1. Hf2MoO6 (space group P-1): r2SCAN+U mean combined spin moment of each Mo atom and the polarization it induces 2 Bohr magnetons
2. monoclinic MoNi2Pt6 (space group C2/m, #12): r2SCAN heat of formation -0.17 eV/atom
3. monoclinic Sr2UO5 (space group P21/c, #14): r2SCAN C11 161 GPa, C12 68.2 GPa, C13 55.3 GPa, C22 162 GPa, C23 65.1 GPa, C33 168 GPa
4. orthorhombic Ba8RhPd3 (space group C222, #21): r2SCAN EFG V_zz (Rh) 0.84 ×10²¹ V/m², EFG asymmetry (Rh) 0.11